WC predicts that Cs4PF [Pmn2_1, #31] has a mean atomic volume of 42 Å³ per atom.
PBE gives YSc2In2N5 [I4mm] (remark: without LO-TO splitting) a highest Γ-point phonon frequency of 596 1/cm.
MACE-MPA-0 (machine-learned potential) gives the (110) facet of anatase TiO2 (thickness t = 6.6 Å) a surface energy σ of 1.2 J/m². Experimentally, TiO2 (anatase, I41/amd) has a mean surface energy of 0.7 J/m².
PBEsol gives the (110) surface of B2 NiAl [Pm-3m] (4.0 Å film) a near-Fermi-level density of states (DOS, window half-width ≈ 0.2 eV) of 0.712 states/eV per atom.
PBE predicts that a nanosheet of Ga8TeSe3S4 (remark: doubtful) has a valence band maximum below the vacuum level of 5.7 eV.
PBE predicts that β-ZrSi (remark: doubtful) has an average Fermi velocity of 4.902 10⁵ m/s.
r2SCAN gives the neutral Zn vacancy in ZnInAlO4 [R3m, #160] (49-atom simulation cell, with respect to the elemental phases) a formation enthalpy of 6.7 eV.
revPBE predicts that Co2HfSi2 [I4/mmm, #139] has a mean atomic volume of 14 Å³ per atom.
PBEsol gives As substituting for Se (site 4 of 5) in Hf3SSe5 [P3m1] (20% As) (remark: doubtful) a total magnetization of the cell of 0.107 Bohr magnetons and a largest atomic spin magnetic moment of 0.034 Bohr magnetons.
PBEsol gives Cd8Zn4Se3S5Te4 [P1, #1] a mean atomic volume of 26 Å³ per atom.
LDA predicts that a sheet of BP [P-6m2] (3 layers) has an electron affinity (EA) of 4.8 eV.
r2SCAN predicts that the (001) surface of MnSe2 [Pa-3] (8.7 Å film) (remark: not the ground state) has a near-Fermi-level density of states (DOS, window half-width ≈ 0.2 eV) of 0.486 states/eV per atom, a spin polarization near the Fermi level of -3.31 % and a largest atomic spin magnetic moment of 3.528 Bohr magnetons.
PBEsol predicts that a neutral In vacancy (site 2 of 2) in InSb-IV [Cmcm] (24-atom cell, In-rich) has a formation enthalpy of 0.7 eV.
PBE predicts that Cl on the O site (site 6 of 8) in HfTiV2O8 [Pm, #6] (x_Cl = 12.5%) has a near-Fermi-level density of states (DOS, window half-width ≈ 0.4 eV) of 0.236 states/eV per atom, a spin polarization near the Fermi level of 98.18 %, a total magnetization of the cell of 3 Bohr magnetons and a largest atomic spin magnetic moment of 1.590 Bohr magnetons.
PBEsol predicts that Li3Al2GaO6 [C2/m, #12] has a crystal density of 3.998 g/cc, an average distance from each atom to its closest neighbor of 1.966 angstrom, a lattice constant a of 4.923 angstrom, a lattice parameter b of 8.526 angstrom, a unit-cell edge length c of 5.035 angstrom and a β (conventional cell) of 109.0 deg.
PBEsol predicts that MgSn2O5 [Cmcm, #63] has a lattice constant a of 3.947 angstrom, a lattice parameter b of 10.35 angstrom, a unit-cell edge length c of 10.21 angstrom, a crystal density of 5.439 g/cc, an average distance from each atom to its closest neighbor of 2.019 angstrom and a closest atom–atom distance of 1.976 angstrom.
LDA gives Hg8SeS3Te4 [P3m1, #156] a crystal density of 8.043 g/cc, an average distance from each atom to its closest neighbor of 2.608 angstrom, a lattice constant a of 8.723 angstrom, a unit-cell edge length c of 7.175 angstrom, a mean Se–neighbor distance (4 nearest neighbors) of 2.674 angstrom and a mean S–neighbor distance (4 nearest neighbors) of 2.579 angstrom.
PBEsol predicts that MgSiO3 [R3c] has an elastic modulus C13 of 117.2 GPa, an elastic modulus C33 of 382.7 GPa, an elastic modulus C44 of 141.7 GPa, a polycrystalline Poisson's ratio ν (Hill average) of 0.236, a longitudinal wave velocity of the polycrystalline aggregate of 10.45 km s⁻¹ and a polycrystalline transverse sound velocity of 6.142 km s⁻¹. Experimentally, MgSiO3 (orthorhombic) has a Poisson's ratio of 0.216 (single crystal, 298 K, Hill average from single-crystal elastic constants, Brillouin scattering). Experimentally, MgSiO3 (perovskite, Pnma) has a longitudinal speed of sound of 10.94 km/s (298 K) and a transverse speed of sound of 6.57 km/s (298 K, Brillouin scattering).
PBE predicts that Co [Fm-3m, #225] (remark: doubtful) has a lattice constant a of 3.454 angstrom, a crystal density of 9.496 g/cc, an average distance from each atom to its closest neighbor of 2.443 angstrom and a closest atom–atom distance of 2.443 angstrom. Experimentally, it has a = 3.54 Å (fcc, 300 K) and a density of 8.8 g/cm³ (fcc, 298 K).
MACE-MPA-0 (machine-learned potential) gives SnSi3C4 [P-43m, #215] a mean atomic volume of 12 Å³ per atom.
PBEsol gives the neutral P vacancy (site 2 of 6) in Al4P3As [R3m, #160] (48-atom simulation cell, with respect to the elemental phases) a formation enthalpy of 4.0 eV.
RPBE+D3 gives the (100) surface of TeO3 [Pnma] (13.2 Å film) a valence band maximum below the vacuum level of 8.8 eV.
r2SCAN predicts that 4Hb-TaSe2 [P6_3/mmc, #194] has a near-Fermi-level density of states (DOS, window half-width ≈ 0.4 eV) of 0.512 states/eV per atom.
SevenNet-l3i5 (machine-learned potential) predicts that the (010) facet of Ti2CN [C2/m, #12] (thickness t = 6.0 Å) has a surface energy σ of 2.8 J/m².
r2SCAN gives a (11-20) film of BaSrO2 (about 8 Å thick ({110} on the underlying cubic axes), with Mg for the outermost Ba) a valence band maximum below the vacuum level of 3.9 eV.
rev-vdW-DF2 predicts that a neutral Mo-on-S antisite defect in WMoSSe3 [P3m1, #156] (24-atom simulation cell, with respect to the elemental phases) has a formation enthalpy of 5.5 eV.
LDA predicts that the neutral Ti vacancy (site 1 of 2) in HfTi3Si8 [C222, #21] (cell size N_atoms = 24) has a near-Fermi-level density of states (DOS, window half-width ≈ 0.4 eV) of 0.439 states/eV per atom.
HSE06 predicts that a nanosheet of Be2PI [R3m, #160] (1 monolayer) has a theoretical direct gap Eg,dir of 3.288 eV.
r2SCAN predicts that a nanosheet of ZrPt2Se2S4 has an electron affinity (EA) of 4.8 eV.
PET-MAD-S 1.6 (machine-learned potential) gives the (11-20) facet of InGaN2 [P3m1, #156] (thickness t = 6.6 Å) a surface energy σ of 1.4 J/m².
PBE+rVV10L gives the (10-10) facet of Mg2ZnO3 [P-3m1, #164] (thickness t = 5.2 Å) a valence band maximum below the vacuum level of 5.6 eV.
PBEsol predicts that a neutral Ta-on-W antisite defect in TaWC2 [P-6m2, #187] (cell size N_atoms = 32) has an average outward displacement of the defect's nearest neighbors of 0.018 angstrom and a maximum host-atom displacement of 0.025 angstrom.